Calculated properties

HSE06 on r²SCAN geometries run on amorphous Ga₂O₃ (a-Ga₂O₃), O atom (bonded to 3 Ga; 2.64 Å from the defect) at an O vacancy (charge +2; the missing O was bonded to 3 Ga; nearest metals Ga at 1.6 Å, Ga at 2.5 Å, Ga at 2.7 Å, Ga at 3.2 Å and Ga at 3.3 Å) (remark: such values missed their lab check; a learned potential made the glass) finished: ¹⁷O quadrupole coupling C_Q (eQV_zz/h) = 6.75 MHz
rev-vdW-DF2 run on antiparallel ZnCl₂/PtS₂ heterobilayer (CdI₂-type ZnCl₂ on top) in AbC BaC stacking, stacking order: bottom → top, anions: uppercase, in-plane lattices: strained to match (remark: not checked against measurements) finished: energy referenced to the AbC AcB stacking order = 0.58 meV per unit cell, interlayer distance between facing atomic planes = 3.071 angstrom, out-of-plane potential difference (top minus bottom, in vacuum) = 133.2 mV, rigid-layer shear mode frequency = 16.2 1/cm, interlayer breathing mode frequency in the rigid-layer approximation = 32.4 1/cm
DFT-r2SCAN run on non-crystalline In–Ga–Zn oxide with [In]:[Ga]:[Zn] = 2:1:1, O atom (neighbours Zn at 1.85 Å (which has 4 O), Zn at 1.97 Å (4 O), In at 2.19 Å (5 O), Zn at 2.28 Å (5 O); 2.81 Å from the defect) at an O vacancy with one H 2.2 Å away (charge -1; as H on metal; the missing O was bonded to 1 In and 2 Ga; the metals nearest to the vacant site are Ga at 1.0 Å, Ga at 1.8 Å, In at 2.7 Å, In at 3.0 Å and Zn at 3.4 Å) (remark: such values missed their lab check; a learned potential made the glass; metals trap two of the electrons, and in HSE06 such forms are almost never as stable as charge +1) finished: ¹⁷O quadrupole coupling C_Q (eQV_zz/h) = -2.53 MHz, asymmetry parameter η of the electric field gradient tensor = 0.41
DFT-r2SCAN run on amorphous In2O3, In atom (bonded to 5 O; to 6 O without the defect; 2.45 Å from the defect) at an O vacancy holding two H (charge 0; as two H on metals; the missing O was bonded to 4 In; nearest metals In at 2.0 Å, In at 2.2 Å, In at 2.3 Å, In at 2.4 Å and In at 3.3 Å) (remark: not checked against measurements; a learned potential made the glass; with the core hole its sign may differ) finished: initial-state ΔBE(In 1s) vs. the In mean in the defect-free film = -0.36 eV, initial-state chemical shift of the In 1s XPS binding energy from the same atom's defect-free value = 0.35 eV
transition-state theory with Eckart tunneling on ωB97M-V//ωB97X-D3(BJ) run on gas-phase reaction RuF₅ + CH₃CH₂OH → Ru(CH₃CH₂O)F₄ + HF (remark: this method missed its lab check on rates; in ωB97M-V at 300 °C it's limited by collisions, so only an upper bound; overstated, as the saddle lies below the reactants) finished: log₁₀ of the rate coefficient in cm³ molecule⁻¹ s⁻¹ at 100 °C in the high-pressure limit = -9.4, log₁₀ of the rate coefficient in cm³ molecule⁻¹ s⁻¹ at 200 °C in the high-pressure limit = -9.4, log₁₀ of the rate coefficient in cm³ molecule⁻¹ s⁻¹ at 300 °C in the high-pressure limit = -9.4, log₁₀ of the rate coefficient in cm³ molecule⁻¹ s⁻¹ at 400 °C in the high-pressure limit = -9.3
LDA on r²SCAN+rVV10 geometries run on a shorted capacitor of monoclinic (P21/c) ZrO2 (001) between O-ended IrO2(100) electrodes, 8 cation planes thick, clamped to the polar phase's lattice, twofold axis a along the polar phase's long axis, rutile IrO2 strained to fit the film, single domain (remark: not checked against measurements; an electrode reconstructed) finished: out-of-plane E-field magnitude inside the film = 0.0 MV/cm
PBE0-D3(BJ)/SMD//B3LYP-D4 run on Si–Si bond rupture in aqueous medium with OH⁻ as the etching species (silicon represented by the cluster SiF₃–SiH₂SiH₃), 3 additional explicit H₂O, etchant at 1 mol L⁻¹, associative reaction path (remark: this method missed its lab check) finished: Gibbs free energy barrier at 25 °C (largest rise from the reactants or any preceding minimum) = 62.4 kJ/mol, base-10 logarithm of the per-bond Eyring rate in s⁻¹ at 25 °C and an etchant concentration of 1 mol L⁻¹ = 1.9
DFT-HSE06 run on wurtzite AlN, Al-on-N antisite defect (AlN), total spin moment of 0 μB in the +4 charge state and 1 μB in the +3 charge state (remark: the same atoms are lower as another defect; one charge is never the lowest (negative U); an unsure charge correction; one vibration describes it poorly; from an extrapolated curve; such barriers missed their lab check, and real ones can be far lower) finished: classical electron capture barrier at charge +4 from the configuration coordinate diagram = 2.42 eV
r²SCAN-D4/SMD//B3LYP-D4 run on OH⁻ attack on a Ge(SiH₃)(OH)₂-SiH₃ cluster representing SiGe with Ge–Si bond rupture in aqueous medium, 2 additional explicit H₂O, etchant at 1 mol L⁻¹, associative reaction path (remark: this method missed its lab check) finished: Gibbs energy ΔG of the post-reactive complex relative to the reactants at infinite separation (25 °C) = -29.0 kJ/mol
rev-vdW-DF2 run on supported Au_2 cluster on 1L SnS₂ (1T polytype), lowest-energy structure found, unreacted with the surface (remark: the same calculation in r2SCAN+rVV10 missed its lab check; rests on an intact structure that is metastable against reacting with the surface) finished: E_b = [n E_adatom/slab − E_cluster/slab − (n − 1) E_slab]/n = 0.29 eV, detachment energy of one atom to an isolated adatom = 0.58 eV
harmonic transition-state theory on RPBE//rev-vdW-DF2 run on reaction SiH(CH3)3* → SiH(CH3)2* + CH3* on Ir(111) precovered with 1.9 hfac per nm², 1.61 nm² cell, hfac: hexafluoroacetylacetonate (remark: the barrier may be too high, as the path starts above the reactants' lowest state; may be too fast, as any rise to the separated fragments isn't counted; further bonds break past the saddle; the reactant is unbound in this method, so this means little) finished: decadic logarithm of the forward rate coefficient in s⁻¹ at 200 °C = -1.8, decadic logarithm of the forward rate coefficient in s⁻¹ at 300 °C = 1.0, decadic logarithm of the forward rate coefficient in s⁻¹ at 400 °C = 3.0
rev-vdW-DF2 run on CH3OH adsorbed on Rh(111) precovered with 11.9 O per nm², 1.01 nm² cell finished: shortest O-Rh distance (adsorbate O, surface Rh) = 2.22 angstrom, longest C-H bond length in the adsorbate = 1.10 angstrom, C–O bond distance in the adsorbate = 1.45 angstrom, O–H bond distance in the adsorbate = 0.98 angstrom
DFT-r2SCAN run on amorphous In-Zn oxide (In:Zn = 2:1), In atom (neighbours O at 2.10, 2.12, 2.15, 2.29 and 2.58 Å; H at 1.99 Å; nearest metal In at 3.25 Å; 1.99 Å from the defect) at interstitial H (charge -1; as H on metal; nearest metals In at 2.0 Å, In at 2.1 Å, In at 2.8 Å, In at 3.0 Å and Zn at 3.0 Å) (remark: such values missed their lab check, which had only other elements; a learned potential made the glass; usually not the lowest form at this charge; includes a lasting rearrangement of the glass) finished: ¹¹⁵In quadrupolar coupling constant C_Q = 238 MHz, asymmetry parameter η of the electric field gradient tensor = 0.46
r²SCAN on r²SCAN+rVV10 geometries run on bare (0001)-oriented cobalt surface, Cl atom (bonded to 3 Co of the surface; one of 2 alike) of reacted GaCl3 (split into ClGa (on Co) and 2 × Cl (on Co)), at a coverage of 1.19/nm² (remark: other products may be lower) finished: net Bader charge of the chlorine atom in the ground state = -0.54 e, Bader charge of Cl with the core hole (hole charge included) = -0.04 e, number of electrons gained by the adsorbate on core-hole formation from Bader analysis, which overestimates the charge transfer = 0.56
DFT-PBEsol run on Ru (P6₃/mmc), Re randomly substituted for Ru, c = 6.2/100 per lattice site finished: typical spacing from one rhenium atom to the closest other rhenium atom = 3.59 angstrom, typical distance d(Re–Ru) to the closest Ru atom = 2.63 angstrom, typical spacing from one ruthenium atom to the closest other ruthenium atom = 2.62 angstrom
r²SCAN on HSE06 geometries run on rutile GeO2 (P42/mnm), Ru on Ge's site, charge 0, spin 1, about D2h symmetry, nucleus: Ru with 6 O at 1.95 Å, part of the defect and with the most spin (remark: not checked against measurements) finished: C_Q(¹⁰¹Ru) = 204 MHz
transition-state theory with Eckart tunneling on ωB97M-V//ωB97X-D3(BJ) run on the gas-phase protolysis Hf(OH)I3 + H2O → Hf(OH)2I2 + HI (remark: this method missed its lab check on rates) finished: log₁₀ reaction probability per collision (100 °C, high-pressure limit) = -6.7, log₁₀ reaction probability per collision (200 °C, high-pressure limit) = -6.1, log₁₀ reaction probability per collision (300 °C, high-pressure limit) = -5.7, log₁₀ reaction probability per collision (400 °C, high-pressure limit) = -5.3
LC-ωPBE-D3(BJ)/SMD//B3LYP-D4 run on HF–H₃PO₄ mixed-etchant cleavage of the Si-O bond of Si(OH)₂F-OH in aqueous solution, 3 extra explicit H2O, [preassociated etchant] = 1 M, associative mechanism (remark: this method missed its lab check) finished: Gibbs free energy barrier at 25 °C (largest rise from the reactants or any preceding minimum) = 46.1 kJ/mol, log₁₀(k_TST/s⁻¹) per bond (25 °C, [preassociated etchant] = 1 M) = 4.7
r²SCAN+rVV10 with HSE06 band edges + a hydrogenic model with r²SCAN's band mass run on wurtzite CdS, S-site Br (BrS) (remark: this method missed its lab check) finished: charge-state transition level (+/0) referenced to the VBM = 2.20 eV, charge-state transition level (+/0) under the CBM = 0.03 eV; vs experiment: CdS (P63mc): defect level below the conduction band = 32.5 meV (for Br, donor, S site)
r²SCAN+rVV10 run on initially bare m-WO₃(001) at an oxygen replacement density of 3.7 nm⁻², with 2 Cl taking the place of each O, reaction O(surface) + 2 HCl(g) → 2 Cl(surface) + H2O(g), A = 1.08 nm² per surface cell (remark: not checked against measurements) finished: mean energy of reaction for building up this coverage from zero = -0.74 eV, mean differential reaction energy over the coverage step from 2.8 per nm² to this coverage = -1.04 eV
binary-encounter-Bethe (BEB) theory on Hartree-Fock orbitals with an ωB97M-V threshold run on gaseous Ga(NMe2)2, name: bis(dimethylamido)gallium (remark: this method missed its lab check) finished: σ_max (total electron-impact ionization) = 18.5 Å²
r²SCAN-D4/SMD//B3LYP-D4 run on aqueous cleavage of the Si-O bond of Si(C(CH3)3)(CH3)2-OSiH3 (a cluster model of a silylated oxide or low-k film) by HF, 3 more waters included explicitly, 1 mol dm⁻³ etchant, proceeds directly with no adduct (remark: this method missed its lab check) finished: Gibbs free energy barrier at 25 °C (largest rise from the reactants or any preceding minimum) = 112.4 kJ/mol, base-10 logarithm of the per-bond Eyring rate in s⁻¹ at 25 °C and an etchant concentration of 1 mol L⁻¹ = -6.9
r²SCAN+rVV10 run on a free-standing (111) film of 6 cation layers cut from monoclinic (P21/c) Hf0.5Zr0.5O2, Hf and Zr in alternate planes, bare, doped with 1 La for Hf and 1 interstitial H per 49 Å² cell, dopants in the second cation layer (remark: not checked against measurements) finished: layer-resolved mean bond-vector change on doping, cation layer 1 from the dopant side = 0.41 angstrom, layer-resolved mean bond-vector change on doping, cation layer 2 from the dopant side = 0.35 angstrom, layer-resolved mean bond-vector change on doping, cation layer 3 from the dopant side = 0.08 angstrom, layer-resolved mean bond-vector change on doping, cation layer 4 from the dopant side = 0.03 angstrom, layer-resolved mean bond-vector change on doping, cation layer 5 from the dopant side = 0.01 angstrom, layer-resolved mean bond-vector change on doping, cation layer 6 from the dopant side = 0.00 angstrom
detailed balance with unit sticking on optB88-vdW//rev-vdW-DF2 run on TiCpCl3 adsorbed on Si/Ti-terminated Ti5Si3(0001) (remark: the same calculation in rev-vdW-DF2 missed its lab check on binding energies; the program warned about an electronic state) finished: log10(k_d/s⁻¹) for desorption at 200 °C = -8.5, log10(k_d/s⁻¹) for desorption at 300 °C = -3.9, log10(k_d/s⁻¹) for desorption at 400 °C = -0.7